monoclinic AgTi₅Ca [C2/m]
functional: DFT-r2SCAN
largest atomic moment: 0.94 μB
magnetisation: 0.00 T
size of the spin polarisation at Fermi level: 0.00 %